1. Ru(0001), with a quarter layer of O in hcp hollows (2×2), surface Ru atom (bonded to H and 9 Ru; 1.2 Å below the adsorbate-free surface's top heavy atom) beside intact adsorbed SiHMe3, coverage 0.99 per nm²: r2SCAN ΔSCF on r2SCAN+rVV10 geometries (remark: its lab check passed, but had no case like this; at best metastable, as a reacted form is lower) Fermi-referenced Ru 3d5/2 XPS binding energy calibrated to a single measured peak 279.62 eV, ΔE$_{B}$(Ru 3d5/2) relative to the substrate line -0.37 eV, Ru 3d5/2 initial-state shift vs. the substrate line -0.37 eV, final-state component of the Ru 3d5/2 CLS (referenced to the substrate line) 0.00 eV
2. pristine RuAl (110) facet, surface Ru atom (bonded to 6 Al and 4 Ru, and to Cl of the adsorbate; 0.1 Å above the adsorbate-free surface's top heavy atom; one of 3 alike) beside reacted GaCl3 (split into ClGa (on Ru) and 2 × Cl (on Al and Ru)), coverage 1.00 per nm²: PBEsol ΔSCF on r2SCAN+rVV10 geometries (remark: its lab check passed, but had no case like this; its calibration, in a metal, may not carry over; other products may be lower) Fermi-referenced Ru 3d5/2 XPS binding energy calibrated to a single measured peak 278.67 eV